First-principles data

Q: What does r2SCAN+rVV10 give for the (001) La2PS surface (space group P4/mmm, #123) (top layer LaP, then LaS)?
A: The work function Φ is 2.87 eV.

Q: What does DFT (r2SCAN) give for the (110) Ta5Ni4P4 surface (space group I4/m, #87) (top layer Ni, then Ta)?
A: The surface energy per unit area is 2.16 J m-2.

Q: What does DFT (r2SCAN) give for the (001) surface of TbAg2Si2 (space group I4/mmm) (ending in 2 Ag over Si)?
A: The work function Φ is 4.26 eV.

Task: estimate the r2SCAN+rVV10 with HSE06 band edges result for Se on Zn's site in HgZnSe2 (space group Pna21).
Answer: (+2/+1) level relative to the valence band maximum 0.27 eV, (+2/+1) level's depth below the conduction band minimum 0.80 eV, (+1/0) level relative to the valence band maximum 0.35 eV and (+1/0) level's depth below the conduction band minimum 0.72 eV

Task: estimate the hybrid DFT (HSE06) result for an O-on-P substitution neighboring a Zn-on-In substitution (OP–ZnIn) in ZB indium phosphide (remark: shallow levels aren't counted).
Answer: energetically favoured charge state throughout the gap 0 e

Q: What does hybrid DFT (HSE06) give for La on Hf's site next to Ta on Hf's site in HfO2 (space group Pca21) (remark: the host may rearrange around La_Hf–Ta_Hf(+2); the host may rearrange around La_Hf(+1))?
A: The binding energy for La(Hf)^{+1} + Ta(Hf)^{+1} -> (La(Hf)–Ta(Hf))^{+2} (isolated defects minus complex) is 0.03 eV.

Q: What does DFT (r2SCAN) give for the (010) surface of Sr4PtZr3O12 (space group P-1) (ending in O over O and Sr2PtZrO2, from the bulk band edges)?
A: The CBM depth below vacuum is 3.40 eV.

Q: What does DFT (r2SCAN) give for a neutral N vacancy in Y2O2(CN2) (space group P-3m1) (N-rich)?
A: The formation energy is 3.94 eV.